Q: What does r²SCAN give for Ni₆PdPt₂ in P4₂/mnm?
A: The ΔHf is -0.06 eV per atom.

Q: What does r²SCAN give for Ba₂SrReO₆ in R3̄?
A: The ΔHf is -2.70 eV per atom.

Q: What does r²SCAN give for PtCu₆Zn in P4/mmm?
A: The ΔHf is -0.12 eV per atom.

Q: What does r²SCAN give for K₂ThSi₃O₉ in P6₃/m?
A: The ΔHf is -3.11 eV per atom.

Task: estimate the r²SCAN result for BaMg2NiZn in P4/mmm.
Answer: ΔHf -0.08 eV per atom

Task: estimate the r2SCAN+rVV10 result for Na2MgZnSb2 in Ibam.
Answer: ΔHf -0.51 eV per atom

Q: What does r2SCAN+rVV10 give for Rb2PuS3 in C2/m?
A: The ΔHf is -1.69 eV per atom.

Task: estimate the r²SCAN result for CaLa₂Ni₂ in P4/mbm.
Answer: ΔHf -0.14 eV per atom

Q: What does r²SCAN give for Cu₄InSb in F4̄3m?
A: The ΔHf is 0.09 eV per atom.

Task: estimate the r2SCAN+rVV10 result for K2SrMgCl6 in P21/c.
Answer: ΔHf -2.46 eV per atom

Q: What does r2SCAN+rVV10 give for Tl₂SrSnCl₆ in R3?
A: The ΔHf is -1.68 eV per atom.

Task: estimate the r²SCAN result for Ta₆NbCo₆ in R3̄m.
Answer: ΔHf -0.13 eV per atom

Task: estimate the r2SCAN+rVV10 result for Sr₄Te₃ in R3̄m.
Answer: ΔHf -1.69 eV per atom

Task: estimate the r2SCAN+U+rVV10 result for KCaFeBr₅ in C2/c.
Answer: ΔHf -1.64 eV per atom

Task: estimate the r²SCAN result for Sr3La(CN2)2F5 in Cm.
Answer: ΔHf -2.59 eV per atom

Task: estimate the r2SCAN+rVV10 result for K₃TlNp₂S₆ in C2/m.
Answer: ΔHf -1.59 eV per atom

Task: estimate the r²SCAN result for HgCdZnF₆ in P3̄1c.
Answer: ΔHf -2.18 eV per atom

Q: What does r²SCAN give for Ca₃LaPt₄ in P4/mmm?
A: The ΔHf is -1.02 eV per atom.

Q: What does r2SCAN+rVV10 give for CsCl₂F in P4/mmm?
A: The ΔHf is -1.62 eV per atom.

Task: estimate the r2SCAN+rVV10 result for P₂O₃F₄ in Pcca.
Answer: ΔHf -2.54 eV per atom

Task: estimate the r2SCAN+U result for Mn₂FeAlO₆ in P1.
Answer: ΔHf -2.23 eV per atom

In the lab, CuMoO4 (P-1) shows a formation enthalpy of -225 kcal/mol (298 K).
Task: estimate the r2SCAN+U result for CuMoO₄ in P2/c.
Answer: ΔHf -1.54 eV per atom

Q: What does r²SCAN give for MgRhZn in Imma?
A: The ΔHf is -0.44 eV per atom.

Task: estimate the r2SCAN+U result for NiGaCrO4 in Imma.
Answer: ΔHf -2.02 eV per atom

Task: estimate the r²SCAN result for La₃Zn₂Ge₃ in Cmcm.
Answer: ΔHf -0.76 eV per atom

Task: estimate the r²SCAN result for HfAsS in Immm.
Answer: ΔHf -1.34 eV per atom

Q: What does r2SCAN+rVV10 give for K3Ce3MnS8 in R-3m?
A: The ΔHf is -1.82 eV per atom.

Task: estimate the r²SCAN result for Y₂RuRh in P4/mmm.
Answer: ΔHf -0.60 eV per atom

Q: What does r2SCAN+rVV10 give for PbCdOF₂ in Cmcm?
A: The ΔHf is -2.07 eV per atom.

Task: estimate the r²SCAN result for VRu₄Ge₃ in I4/mmm.
Answer: ΔHf -0.29 eV per atom

Task: estimate the r²SCAN result for SmMnSbO in P4/nmm.
Answer: ΔHf -1.95 eV per atom

Q: What does r²SCAN give for TaVRu in P4/nmm?
A: The ΔHf is -0.33 eV per atom.